crystal	symmetry	system	method	remark	result
a-InZnO (In:Zn = 5:1)	-	O atom (bonded to 4 In at 2.12 to 2.63 Å), no defects, quench #4	LAK on r2SCAN geometries	such values missed their lab check; a learned potential made the glass	¹⁷O quadrupolar coupling constant C_Q 2.91 MHz
a-InZnO (In:Zn = 1:2)	-	O atom (bonded to 3 In and 1 Zn; 2.73 Å from the defect) at an O vacancy holding one H (charge -1; as H on metal; the missing O was bonded to 3 In and 1 Zn; nearest metals In at 2.2 Å, In at 2.2 Å, Zn at 2.3 Å, In at 2.3 Å and In at 3.1 Å)	DFT (r2SCAN)	not checked against measurements; a learned potential made the glass; it may ionize in a larger cell; metals trap two of the electrons, and in HSE06 such forms are almost never as stable as charge +1; without the cell's charged background, about 0.2 eV higher per unit of positive charge; with the core hole its sign may differ	initial-state oxygen 1s core-electron binding energy minus its mean value in the film without defects 0.15 eV; O 1s binding energy shift in the initial-state approximation, relative to the same atom without the defect -0.02 eV
amorphous multicomponent oxide with In, Ga and Zn cations in a mole ratio of 1:1:4	-	O atom (bonded to 2 In and 2 Zn; 2.58 Å from the defect) at an O vacancy holding one H (charge +1; as H on metal; the missing O was bonded to 1 In and 2 Zn; nearest metals Zn at 1.7 Å, Zn at 1.7 Å, Zn at 2.8 Å, In at 3.0 Å and In at 3.3 Å)	HSE06 on r2SCAN geometries	such values missed their lab check; a learned potential made the glass; includes a lasting rearrangement of the glass	¹⁷O quadrupolar coupling constant C_Q 2.23 MHz
SiC	F-43m	in tension along [221], other stresses relaxed	DFT (r2SCAN)	-	deformation energy ΔE at 1% strain in tension 1.7 meV per atom; deformation energy ΔE at 2.5% strain in tension 10.2 meV per atom; deformation energy ΔE at 5% strain in tension 39.1 meV per atom; deformation energy ΔE at 7.5% strain in tension 83.8 meV per atom; deformation energy ΔE at 10% strain in tension 141.5 meV per atom; deformation energy ΔE at 12.5% strain in tension 209.2 meV per atom